DFT results

We ran r2SCAN on a neutral Ni-on-Mg antisite in Mg2Ni3In3 (P63/mcm) (32-atom cell) and found that its density of states within about 0.4 eV of the Fermi energy is 0.495 states/eV per atom.
When Y2AlFeI2 (Cm, No. 8) is calculated with rev-vdW-DF2, the density of states within about 0.4 eV of the Fermi energy is 0.734 states/eV per atom, the degree of spin polarisation around EF is -16.04 %, the max. atomic spin moment ms is 0.616 Bohr magnetons and the YAlI–YFeI mixing energy (P-3m1 endmembers as reference) is 69.27 meV/atom.
We ran HSE06 on CaPd2Sn(10-10) surface (P63/mmc, No. 194) (7.9 Å thick film) and found that its electron work function is 3.4 eV.
We ran optB88-vdW on Ti3Se4(010) surface (C2/m, No. 12) (8.7 Å thick film) and found that its density of states within about 0.2 eV of the Fermi energy is 0.880 states/eV per atom.
We ran PET-OMat-S (machine-learned potential) on Cu substituting for Mg in MgZrSb2 (P-3m1) (1 in 9) and found that its substitution energy E_sub is 1.2 eV.
We ran PBEsol on Cl substituting for F (site 4 of 5) in NaZr2VF11 (C2/m) (1 in 22) and found that its calculated largest spacing between adjacent energy levels near the Fermi level is 3.706 eV and its calculated E_gap (HOMO-LUMO) is 0.814 eV.
When SrPtZn (Pnma, No. 62) is calculated with PBEsol, the density of states within about 0.4 eV of the Fermi energy is 0.328 states/eV per atom.
We ran PBEsol on the (001) surface of CV2 (Pbcn) (5.0 Å film) and found that its density of states within about 0.2 eV of the Fermi energy is 0.752 states/eV per atom.
We ran PBEsol on a bismuth substitutional on vanadium (Bi_V) in palmierite-type strontium orthovanadate (1-in-4 replacement) and found that its substitution energy E_sub is 8.1 eV.
We ran MACE-MPA-0 (machine-learned potential) on the (010) surface of ScZnSn (Pnma) (4.3 Å film) and found that its specific surface energy is 0.8 J/m2.
When a zirconium substitutional on niobium (Zr_Nb) in V3TaNb2C6 (P-1, No. 2) (1-in-4 replacement) is calculated with PBEsol, the density of states within about 0.4 eV of the Fermi energy is 0.429 states/eV per atom.
When Cd3HgO4 (Pmn21) is calculated with HISS, the calculated smallest direct gap is 1.315 eV.
We ran PET-OMat-S+D3(BJ) (machine-learned potential) on PrSF(100) surface (P4/nmm, No. 129) (3.9 Å thick film) and found that its specific surface energy is 0.8 J/m2.
We ran MS-PBEl on a slab model of the (11-20) surface of SrPdSb (thickness ≈ 9 Å, indices referred to the ordered cell, As substituted for the outermost Sb) and found that its density of states within about 0.2 eV of the Fermi energy is 0.761 states/eV per atom.
We ran rev-vdW-DF2 on a neutral tungsten vacancy (V_W) in WMoO4 (P-6m2, No. 187) (+2% biaxial (0001) strain, 24-atom supercell, elemental reference states) and found that its formation energy E_f is 5.1 eV.
We ran PET-OMat-S (machine-learned potential) on Ti4AlSnC2 (P-6m2, No. 187) and found that its volume per atom is 15 Å³/atom.